Crystal  Space group  Case  Method  Remark  Result
KNaRu2O6  C2/c  (001) surface, 3.4 Å film  r2SCAN meta-GGA  not the ground state; doubtful  electron affinity 3.5 eV
Ag1 In2 P1 Se2  I-4m2, tetragonal  sulfur incorporated on the selenium sublattice, 1 of 10 replaced  HSE06 hybrid DFT  -  lattice constant a 4.191 Å; lattice constant c 18.54 Å; mean distance from the doped site to its 4 nearest neighbours 2.533 Å; change in volume per atom -0.870 %
Au3 Ge2 Sn2 (001) surface  C2/m, monoclinic  slab thickness = 12.5 Å  MGGAC  -  density of states within about 0.2 eV of the Fermi level 0.412 states/eV per atom
Cu2 Rb1 S4 V1  Ama2, orthorhombic  tellurium incorporated on the sulfur sublattice (next to 2 Cu and 1 V), 1 of 16 replaced  DFT-LDA  doubtful: it includes the strain energy of another functional's geometry  substitution energy 1.2 eV
Hf3 Si2 (100) surface  P4/mbm, tetragonal  slab thickness = 17.4 Å  GGA-PBEsol  -  surface energy 2.6 J/m²
Sb1 Sc6 Se5 (010) surface  C2/m, monoclinic  slab thickness = 17.4 Å  HSE06 hybrid DFT  doubtful: it includes the strain energy of another functional's geometry  surface energy 0.8 J/m²
Pt2 Rh7  P-31m, trigonal  -  PET-MAD-S 1.6 (machine-learned potential)  -  elastic constant C44 121.6 GPa; Poisson's ratio (Hill average) 0.272; longitudinal speed of sound in a polycrystal 5.372 km/s; transverse speed of sound in a polycrystal 3.006 km/s; elastic Debye temperature 412.3 K
I2 Pd1 Se1 (110) surface  P-1, triclinic  slab thickness = 10.7 Å  GGA-PBEsol  -  ionization energy 5.7 eV